Computed values

Crystal  Space group  System  Functional  Remark  A_iso(¹⁷⁷Hf) [MHz]  Axial part (A∥ − A_iso)/2 of the ¹⁷⁷Hf hyperfine tensor [MHz]
monoclinic HfO2  P21/c  F on O's site next to Sr on Hf's site, charge 0, spin 1/2, on the O site with 3 Hf at a mean 2.08 Å, about C1 symmetry, nucleus: Hf with 7 O at 2.02 to 2.43 Å, 2.03 Å from the atom with the most spin  PBEsol on HSE06 geometries  this charge is never the stable one; the isotropic part lacks core polarization  -17.0  -0.73